Simulation summary

ordered MgIn1.5Al0.5O4 (R-3m, rhombohedral), fixed Cd2In3AlO8 cell; DFT-r2SCAN; mean distance to the nearest neighbour 2.050 Å; mean distance from the Mg site to its 4 nearest neighbours 2.111 Å
Ag4TiTe4 (I-42m, tetragonal), -4.5% (110) biaxial strain, out-of-plane dimension fixed; DFT-r2SCAN; mean distance to the nearest neighbour 2.669 Å; shortest distance from Te to its first shell of neighbours 2.638 Å; longest distance from Te to its first shell of neighbours 2.742 Å
V2MoRe (F-43m, cubic), fixed V2MoCr cell; DFT-r2SCAN; mean distance to the nearest neighbour 2.583 Å; mean distance from the Re site to its 8 nearest neighbours 2.583 Å
Ba4N2HI (R-3m, rhombohedral), uniaxial ε_[0001] = +2.25%, ε_⊥ = 0; DFT-r2SCAN; mean distance to the nearest neighbour 2.949 Å; shortest distance from I to its first shell of neighbours 3.680 Å; longest distance from I to its first shell of neighbours 3.680 Å
Hf2CuH2 (I4/mmm, tetragonal), fixed Hf2PdH2 cell; DFT-r2SCAN; mean distance to the nearest neighbour 2.243 Å; mean distance from the Cu site to its 20 nearest neighbours 3.142 Å
Sc2Te2Se (Cc, monoclinic), [010], [001] shear strain component = +4.5%; DFT-HSE06; mean distance to the nearest neighbour 2.771 Å; shortest distance from Sc to its first shell of neighbours 2.683 Å; longest distance from Sc to its first shell of neighbours 3.110 Å
W2CrSe4Te2 (P3m1, trigonal), uniaxial ε_[0001] = -3.6%, ε_⊥ = 0; r²SCAN+rVV10 (remark: not the ground state; doubtful); mean distance to the nearest neighbour 2.553 Å; shortest distance from Se to its first shell of neighbours 2.536 Å; longest distance from Se to its first shell of neighbours 2.537 Å
B3P2Bi (P3m1, trigonal), fixed B3P2Sb cell; DFT-r2SCAN; mean distance to the nearest neighbour 1.998 Å; mean distance from the Bi site to its 4 nearest neighbours 2.220 Å